{"formula": "O vacancy near the interface of the (001) face of monoclinic HfO2 on amorphous SiO2", "case": "1.5 Å from interface 1 in m-HfO2", "xc": "r²SCAN", "remark": "one site in one model; a lower state of another sort isn't counted; the same calculation in HSE06 missed its lab check", "transition level above valence band of monoclinic HfO2 (+2/+1) [eV]": 2.59}